[HSE06] chalcopyrite CuGaS2, missing Ga atom (V_Ga) (remark: further charges may be stable): transition level above valence band (0/-1) = 0.40 eV, transition level below conduction band (0/-1) = 1.75 eV, transition level above valence band (-1/-2) = 0.87 eV, transition level below conduction band (-1/-2) = 1.28 eV, transition level above valence band (-2/-3) = 1.28 eV, transition level below conduction band (-2/-3) = 0.86 eV
[HSE06] AgCoO2 [P63/mmc], Cd substitutional on Ag (Cd_Ag), site 2a at 0 0 0 (remark: further charges may be stable): transition level above valence band (+1/0) = 1.96 eV, transition level below conduction band (+1/0) = 0.80 eV
[HSE06] Bi6MgO8(SO4)2 [C2], Li substitutional on Mg (Li_Mg): transition level above valence band (+1/0) = 0.70 eV, transition level below conduction band (+1/0) = 3.60 eV, transition level above valence band (0/-1) = 0.73 eV, transition level below conduction band (0/-1) = 3.57 eV
[r2SCAN with HSE06 band edges] Cd2Si2AsP3 [C2], Si vacancy (remark: further charges may be stable): transition level above valence band (-2/-3) = 1.63 eV, transition level below conduction band (-2/-3) = 0.28 eV, transition level above valence band (-3/-4) = 1.65 eV, transition level below conduction band (-3/-4) = 0.26 eV
[r2SCAN with HSE06 band edges] Ca3Ga2N4 [C2/c], Ga on N's site, site 8f at 0.12 0.33 0.02 (remark: further charges may be stable): transition level above valence band (+4/+2) = 0.66 eV, transition level below conduction band (+4/+2) = 2.52 eV, transition level above valence band (+2/+1) = 0.84 eV, transition level below conduction band (+2/+1) = 2.33 eV, transition level above valence band (+1/0) = 1.25 eV, transition level below conduction band (+1/0) = 1.93 eV
[HSE06] Hf7ZrO16 [P1], interstitial H: transition level above valence band (+1/-1) = 3.99 eV, transition level below conduction band (+1/-1) = 1.92 eV
[r2SCAN] wurtzite AlN [P63mc], C–Mg defect pair (C_N–Mg_Al): transition level above valence band (0/-1) = 0.80 eV, transition level above valence band (-1/-2) = 2.58 eV
[DD-RSH-CAM] ZnIn2SnP4 [I-42m], C substitutional on P (C_P): transition level above valence band (0/-1) = 0.03 eV, transition level below conduction band (0/-1) = 1.49 eV